pristine Cu(111), Si atom (in SiH3; bonded to 3 H, and to 3 Cu of the surface) of the adsorbed product of the step SiH3(NiPr2) → SiH3* + NiPr2*, θ = 1.14 nm⁻² by r2SCAN ΔSCF on r2SCAN+rVV10 geometries (remark: its lab check passed, but had no case like this; the product may have lower forms) → EB(Si 2p3/2) (EF = 0, calibrated to one experimental line) 99.65 eV
Al2O3 on In3GaZn2O8 (both amorphous), In atom (bonded to 4 O at 2.06 to 2.35 Å and 1 C at 2.17 Å; bonded to the added C; 0.8 Å into the amorphous In3GaZn2O8 from the interface) at C on O's site with added H (charge +5; 0.7 Å into the amorphous In3GaZn2O8 from the interface) in a stack by HSE06 ΔSCF (remark: atoms' shifts narrowly missed their lab check; one small model of the interface; includes a wider rearrangement of the stack; an unsure alignment; atoms move off their sites) → ΔEB(In 3d) relative to the same atom in the defect-free system 0.47 eV
gallium zinc oxide (amorphous, 2 Ga per 1 Zn), Ga atom (bonded to 4 O; 2.13 Å from the defect) at an O vacancy (charge +2; the missing O was bonded to 2 Ga and 1 Zn; nearest metals Zn at 1.8 Å, Ga at 2.1 Å, Ga at 2.6 Å, Zn at 3.0 Å and Ga at 3.3 Å) by HSE06 on r2SCAN geometries (remark: such values missed their lab check; a learned potential made the glass) → C_Q (e²qQ/h) of ⁷¹Ga 18.0 MHz
gaseous WCp, name: (cyclopentadienyl)tungsten by PBE0-D3(BJ)//ωB97X-D3(BJ) (remark: a ground state's spin is unsure; a structure keeps a stray imaginary mode) → EA_ad 0.68 eV
W(CH3)6 + N2H4 → W(NH2NH)(CH3)5 + CH4 (gas-phase protonolysis) by PW6B95-D3(BJ)//ωB97X-D3(BJ) (remark: the same calculation in ωB97M-V missed its lab check on transition metals' reaction enthalpies) → molar reaction enthalpy ΔrH at T = 298 K -131.8 kJ mol⁻¹
gallium zinc oxide (amorphous, 1 Ga per 1 Zn), O atom (bonded to 3 Ga; 3.95 Å from the defect) at interstitial H (charge +1; as a hydroxyl; nearest metals Zn at 2.4 Å, Zn at 2.4 Å, Zn at 2.6 Å, Ga at 2.7 Å and Zn at 2.7 Å) by LAK on r2SCAN geometries (remark: such values missed their lab check; a learned potential made the glass; includes a lasting rearrangement of the glass) → ¹⁷O C_Q 5.93 MHz
wurtzite gallium(III) nitride [P63mc, no. 186], germanium replacing gallium complexed with phosphorus replacing nitrogen, charge +1, Cs symmetry, local vibrational mode: the 3rd highest of 3, in a phonon gap by r²SCAN (remark: its lab check passed, but had no case like this) → harmonic wavenumber ν̃ 466 1/cm
gallium zinc oxide (amorphous, 1 Ga per 2 Zn), O atom (bonded to 3 Ga; 2.83 Å from the defect) at interstitial H (charge -1; as H on metal; nearest metals Zn at 1.7 Å, Ga at 1.7 Å, Zn at 2.7 Å, Zn at 3.0 Å and Zn at 3.1 Å) by r²SCAN (remark: such values missed their lab check; a learned potential made the glass; usually not the lowest form at this charge) → ¹⁷O C_Q 4.39 MHz, EFG tensor asymmetry 0.59
dissociation of adsorbed SiH3CH3 into adsorbed CH3 and SiH3 on Si-terminated NbSi2(10-12) with 16.3 preadsorbed F atoms per nm², 1.53 nm² of surface per periodic cell by RPBE//rev-vdW-DF2 (remark: not checked against measurements; the surface itself rearranges; it may split as it lands; the layer rearranges into a higher form than its reference, and a lower one may exist; the layer has a lower arrangement that the search missed; may include a further rebuilding of the surface) → ΔE_rxn (species adsorbed separately) 1.61 eV
gallium zinc oxide (amorphous, 5 Ga per 1 Zn), Ga atom (bonded to 4 O at 1.80 to 1.89 Å) (the 2nd highest in coupling of 3 such), melt-quench model no. 7, without defects by HSE06 on r2SCAN geometries (remark: such values missed their lab check; a learned potential made the glass) → C_Q (e²qQ/h) of ⁷¹Ga 22.1 MHz
Si3H8* dissociation to SiH3SiHSiH3* and H* on the Ni/Si-terminated NiSi(111) surface at a preadsorbed CO coverage of 8.6 nm⁻², 1.16 nm² of surface per periodic cell by harmonic transition-state theory on optB88-vdW//rev-vdW-DF2 (remark: the same calculation in rev-vdW-DF2 missed its lab check on clean surfaces' barriers; the surface itself rearranges; the barrier may be too high, as the path starts above the reactants' lowest state; the layer rearranges into a higher form than its reference, and a lower one may exist) → decadic logarithm of the forward rate coefficient in s⁻¹ at 200 °C -8.3, decadic logarithm of the forward rate coefficient in s⁻¹ at 300 °C -5.0, decadic logarithm of the forward rate coefficient in s⁻¹ at 400 °C -2.7
chd* → cyclo[CH2CHCHCHCHCH]* + H* on the (110) facet of Mo precovered with 10.7 O per square nanometre, 1.12 nm² cell, chd: 1,3-cyclohexadiene by rev-vdW-DF2 (remark: this method missed its lab check on clean surfaces' barriers; the layer rearranges into a higher form than its reference, and a lower one may exist; the layer has a lower arrangement that the search missed) → energy barrier for the surface reaction from the adsorbed initial state 0.33 eV
breaking of the In-N bond in a cluster model of InN, InF2(H2O)-NHIn(OH)2(H2O), on reaction with H3PO4 in the aqueous phase, plus 3 explicit H2O, etchant conc. 1 M, route beginning with attachment of the incoming group to the metal by r2SCAN-D4/SMD//B3LYP-D4 (remark: this method missed its lab check; the change with temperature is unreliable; the metal has fewer neighbors than in many solids, so may react far more easily than its film; the metal may hold too few waters; ωB97M-V's barriers on metals are below measured ones; forms with a further bridge, which can be much lower, were left out) → per-bond log10 TST rate (rate in s⁻¹) for 1 M etchant at T = 80 °C 0.5, per-bond log10 TST rate (rate in s⁻¹) for 1 M etchant at T = 160 °C 2.5
O vacancy plus H close to the interface between Al2O3 and the (0001) face of GaN, Al2O3/GaN interface #1 (Ga-polar, (0001)), 2.7 Å on the amorphous Al2O3 side by TASK (remark: one site in one model; one charge is only metastable; the same calculation in HSE06 missed its lab check) → thermodynamic charge transition level ε(+1/0) referenced to the GaN valence band maximum 3.70 eV
Al(N(CH3)2)Cl* → AlCl* + N(CH3)2* on the Al/Ru-terminated RuAl(110) surface by optB88-vdW//rev-vdW-DF2 (remark: the same calculation in rev-vdW-DF2 missed its lab check) → energy barrier for the surface reaction from the adsorbed initial state 0.51 eV
Si(100)-2×1 surface saturated with H–Si–Si–NH2 dimers, all oriented the same way within a row, In atom (in C2H6In; bonded to 2 C, and to 2 N of the surface) of the adsorbed product of the step N-H* + InMe3 → N-InMe2* + CH4, θ = 0.85 nm⁻² by r2SCAN ΔSCF on r2SCAN+rVV10 geometries (remark: its lab check passed, but had no case like this; its calibration, in a metal, may not carry over; the product may have lower forms) → binding energy Eb of the indium 3d5/2 level with respect to the vacuum level of the surface without adsorbates (calibrated to one measured line) 448.43 eV
gaseous Y(C9H15O2)3(phen) (C9H15O2 has SMILES CC(C)C(=O)C=C([O-])C(C)C), from the solid, SG P21/c, 4 formula units in the primitive cell, packing transferred from the Dy analogue (hypothetical) by r2SCAN on an unrelaxed geometry taken from a crystal → energy of S = 1 above S = 0 274 kJ mol⁻¹
Nb(N(CH3)2)5 + Si2H6 → NbH(N(CH3)2)4 + CH3N(CH3)SiH2SiH3 (gas phase) by transition-state theory with Eckart tunneling on PBE0-D3(BJ)//ωB97X-D3(BJ) (remark: not checked against measurements) → log10(k∞/cm³ molecule⁻¹ s⁻¹) at 100 °C -22.7, log10(k∞/cm³ molecule⁻¹ s⁻¹) at 200 °C -21.4, log10(k∞/cm³ molecule⁻¹ s⁻¹) at 300 °C -20.5, log10(k∞/cm³ molecule⁻¹ s⁻¹) at 400 °C -19.8
indium gallium oxide (amorphous, 3 In per 1 Ga), O atom (of a hydroxyl; neighbours Ga at 2.05 Å (which has 6 O), In at 2.15 Å (6 O); H at 0.973 Å; 0.97 Å from the defect) at interstitial H (charge +1; as a hydroxyl; nearest metals Ga at 2.2 Å, In at 2.6 Å, In at 3.0 Å, Ga at 3.1 Å and In at 3.2 Å) by r2SCAN with half a core hole (remark: such values missed their lab check; a learned potential made the glass) → shift in the O K-edge absorption threshold with respect to the same atom without the defect 2.37 eV, change in oxygen K-edge X-ray absorption centroid energy from that of the same atom without the defect 1.44 eV
gaseous Hf(NMe2)3(NSi2H6), name: tris(dimethylamido)(disilylamido)hafnium by PBE0-D3(BJ)//ωB97X-D3(BJ) (remark: not checked against measurements) → vertical IP 7.52 eV, AIE (cation rearranges) 6.96 eV
monoclinic IGZO [P2/m, no. 10], technetium replacing gallium, Ga and Zn ordered in rows, charge +1, spin 3/2, about Cs symmetry, nucleus: Tc with 5 O at 1.89 to 2.09 Å, part of the defect and with the most spin by r2SCAN on HSE06 geometries → net spin within the atom's Voronoi cell 2.262 electrons
AlH3(N(CH3)3) adsorbed on Ru(0001) precovered with 2.5 acac per nm², 1.59 nm² cell, acac: acetylacetonate by RPBE//rev-vdW-DF2 (remark: the same calculation in rev-vdW-DF2 missed its lab check on clean surfaces; it may split as it lands; the clean surface's cell may differ in width) → adsorption energy difference from the bare surface (positive if weaker) 1.43 eV
gaseous WHEt5, name: pentaethylhydridotungsten by ωB97X-D3(BJ) → W–H interatomic distance (central atom to ligand) 1.683 Å, shortest W–C bond length (central atom to ligand) 2.123 Å, maximum W–C distance (central atom to ligand) 2.172 Å, smallest C–W–C bond angle 78 °, largest angle subtended at W by two C atoms 143 °, smallest ∠(C–W–H) 69 °
amorphous In-Ga-Zn oxide (In:Ga:Zn = 1:1:4), O atom (bonded to 1 In, 2 Ga and 1 Zn; to 1 In and 2 Ga without the defect; 3.04 Å from the defect) at interstitial H (charge -1; as H on metal; nearest metals Zn at 1.6 Å, Ga at 2.2 Å, Ga at 2.6 Å, Ga at 3.0 Å and Zn at 3.1 Å) by HSE06 on r2SCAN geometries (remark: such values missed their lab check; a learned potential made the glass; usually not the lowest form at this charge; includes a lasting rearrangement of the glass) → ¹⁷O C_Q 4.23 MHz